{"formula": "activated complex through which SiH4 oxidatively adds to RhH(PF3)3 in the gas phase to yield RhH2(SiH3)(PF3)3", "case": "singlet pathway, elementary step 2 of 2", "xc": "ωB97X-D3(BJ)", "silicon–hydrogen distance for the bond that the reaction cleaves [angstrom]": 1.57, "Si-H Mayer bond order (bond broken by the reaction)": 0.66, "Rh–Si distance (bond formed in the reaction) [angstrom]": 2.73, "bond order (Mayer) of the Rh–Si bond formed on going from reactants to products": 0.37, "Rh–H distance (bond formed in the reaction) [angstrom]": 1.77, "bond order (Mayer) of the Rh–H bond formed on going from reactants to products": 0.32}
{"formula": "gas-phase ligand-exchange reaction SiBr4 + SiH2Cl2 → SiHBr3 + SiHBrCl2", "xc": "ωB97X-D3(BJ)", "length of the newly formed Si–H bond in the first product [angstrom]": 1.47, "Si-H Mayer BO (bond formed, product 1)": 0.94, "Hirshfeld stockholder charge on the first product's silicon atom [e]": 0.28, "length of the newly formed Si–Br bond in the second product [angstrom]": 2.19, "Mayer bond order between the newly bonded Si and Br atoms in the second product": 1.21, "Hirshfeld (stockholder) charge on the second product's Si atom [e]": 0.33}
{"formula": "transition state of the gas-phase protolysis SiH(N(CH3)2)3 + N2H4 → Si(N(CH3)2)3(NHNH2) + H2", "case": "reaction path with spin multiplicity 1", "xc": "ωB97X-D3(BJ)", "interatomic distance R(Si-H) of the cleaving bond [angstrom]": 1.95, "Mayer bond order of the scissile silicon–hydrogen bond": 0.45, "interatomic distance R(H-N) of the cleaving bond [angstrom]": 1.19, "Mayer bond order of the scissile hydrogen–nitrogen bond": 0.51, "Si···N separation in the nascent bond [angstrom]": 1.90, "MBO(Si···N) for the bond being formed": 0.80}
{"formula": "bimolecular oxidative-addition reaction between CoH(PF3)3(g) and SiH4(g) producing CoH2(SiH3)(PF3)3(g)", "xc": "ωB97X-D3(BJ)", "interatomic distance of the former Si–H bond in the product [angstrom]": 2.16, "MBO(Si···H) for the cleaved bond in the product": 0.17, "distance between the newly bonded Co and Si atoms in the product [angstrom]": 2.25, "product Mayer bond order for the newly created Co–Si bond": 0.73, "distance between the newly bonded Co and H atoms in the product [angstrom]": 1.47, "product Mayer bond order for the newly created Co–H bond": 0.65}
{"formula": "the gas-phase ligand exchange SiHCl3 + In(CH3)3 → SiCl3CH3 + InH(CH3)2", "xc": "ωB97X-D3(BJ)", "length of the reacting Si–H bond in the first reactant [angstrom]": 1.47, "first-reactant Mayer bond order for the Si–H bond that undergoes reaction": 0.94, "Hirshfeld charge of Si in the first reactant [e]": 0.35, "reacting In-C bond distance in reactant 2 [angstrom]": 2.15, "Mayer bond index for the In-C bond that reacts in the second reactant": 1.03, "q_Hirshfeld(In) in reactant 2 [e]": 0.60}
{"formula": "transition state in the aqueous oxidation of the Si-H bond of Si(SiH3)3-H (a cluster model of silicon) by HOCl", "case": "3 further explicit waters, etchant at 1 mol/L, one-step oxidation; at this point: Si-O forms, H-O forms, Si-H breaks, O-Cl breaks and H transfer", "xc": "B3LYP-D4/C-PCM", "r(Si–H_leaving) [angstrom]": 1.568, "abs(ν_imag) [cm^-1]": 440, "interatomic distance r(Si-O) for the developing bond [angstrom]": 1.813, "angle θ between the incipient bond and the bond to the leaving group (LG) [deg]": 63}
{"formula": "first transition state in the aqueous cleavage of the Si-H bond of SiH(OH)2-H by OH⁻", "case": "3 further explicit waters, etchant at 1 mol/L, associative path; at this point: Si-O forms", "xc": "B3LYP-D4/C-PCM", "r(Si–H_leaving) [angstrom]": 1.480, "abs(ν_imag) [cm^-1]": 161, "interatomic distance r(Si-O) for the developing bond [angstrom]": 2.457, "angle θ between the incipient bond and the bond to the leaving group (LG) [deg]": 76}
{"formula": "intermediate in the aqueous cleavage of the Si-H bond of SiH(GeH3)2-H (a cluster model of SiGe) by F⁻ with NH4⁺", "case": "3 further explicit waters, etchant at 1 mol/L, its parts already together, associative path; at this point: adduct", "xc": "B3LYP-D4/C-PCM", "r(Si–H_leaving) [angstrom]": 1.488, "silicon–fluorine distance in the new bond [angstrom]": 1.842, "∠(new bond, bond to LG) [deg]": 88}
{"formula": "activated complex through which SiHI2CH2CH3 and Zn(C2H5)2 exchange ligands in the gas phase to form SiI2(CH2CH3)2 and ZnH(C2H5)", "case": "reaction path with spin multiplicity 1", "xc": "ωB97X-D3(BJ)", "interatomic distance R(Si-H) of the cleaving bond [angstrom]": 1.58, "Mayer bond order of the scissile silicon–hydrogen bond": 0.54, "interatomic distance R(Zn-C) of the cleaving bond [angstrom]": 2.15, "Mayer bond order of the scissile zinc–carbon bond": 0.43, "Si···C separation in the nascent bond [angstrom]": 2.21, "MBO(Si···C) for the bond being formed": 0.62}
{"formula": "the third transition state in the aqueous cleavage of the Si-H bond of SiH(NH2)2-H (a cluster model of hydrogen-rich nitride or polysilazane) by F⁻", "case": "3 further explicit waters, etchant at 1 mol/L, associative path; at this point: Si-H breaks", "xc": "B3LYP-D4/C-PCM", "r(Si–H_leaving) [angstrom]": 2.282, "abs(ν_imag) [cm^-1]": 492}
{"formula": "the transition state in the aqueous oxidation of the Si-H bond of SiH2(SiH3)-H (a cluster model of silicon) by peracetic acid", "case": "3 further explicit waters, etchant at 1 mol/L, one-step oxidation; at this point: Si-O forms, H-O forms, Si-H breaks, O-O breaks and H transfer", "xc": "B3LYP-D4/C-PCM", "r(Si–H_leaving) [angstrom]": 1.570, "abs(ν_imag) [cm^-1]": 704, "interatomic distance r(Si-O) for the developing bond [angstrom]": 1.828, "angle θ between the incipient bond and the bond to the leaving group (LG) [deg]": 60}
{"formula": "the second transition state in the aqueous oxidation of the Si-H bond of SiH(SiH3)2-H (a cluster model of silicon) by HO2⁻", "case": "2 further explicit waters, etchant at 1 mol/L, multistep oxidation; at this point: H-O forms, Si-H breaks, O-O breaks and H transfer", "xc": "B3LYP-D4/C-PCM", "r(Si–H_leaving) [angstrom]": 1.632, "abs(ν_imag) [cm^-1]": 647}
{"formula": "the gas-phase ligand exchange SiHCl3 + SnCl4 → SiCl4 + SnHCl3", "xc": "ωB97X-D3(BJ)", "length of the reacting Si–H bond in the first reactant [angstrom]": 1.47, "first-reactant Mayer bond order for the Si–H bond that undergoes reaction": 0.94, "Hirshfeld charge of Si in the first reactant [e]": 0.35, "reacting Sn-Cl bond distance in reactant 2 [angstrom]": 2.28, "Mayer bond index for the Sn-Cl bond that reacts in the second reactant": 1.04, "q_Hirshfeld(Sn) in reactant 2 [e]": 0.56}
{"formula": "transition state of the gas-phase ligand exchange MoH2Cp2 + SiCl4 → MoHCp2Cl + SiHCl3", "case": "reaction path with spin multiplicity 1", "xc": "ωB97X-D3(BJ)", "Si···H separation in the nascent bond [angstrom]": 1.49, "MBO(Si···H) for the bond being formed": 0.74}
{"formula": "the intermediate in the aqueous cleavage of the Si-H bond of Si(OSiH3)2(SiH3)-H (a cluster model of silicon's native oxide) by water (helped by H3PO4)", "case": "3 further explicit waters, etchant at 1 mol/L, associative path; at this point: adduct", "xc": "B3LYP-D4/C-PCM", "r(Si–H_leaving) [angstrom]": 1.494}
{"formula": "gas-phase ligand-exchange reaction RuCl4 + SiH2Cl2 → RuHCl3 + SiHCl3", "xc": "ωB97X-D3(BJ)", "reacting Si-H bond distance in reactant 2 [angstrom]": 1.47, "Mayer bond index for the Si-H bond that reacts in the second reactant": 0.94, "q_Hirshfeld(Si) in reactant 2 [e]": 0.35}